Compound; Symmetry; Theory; Mean bond length at the Pt site for 11-fold coordination [Å]; Mean bond length at the Co site for 11-fold coordination [Å]
Co5PtAl8; P2/m; DFT (r2SCAN); 2.629; 2.556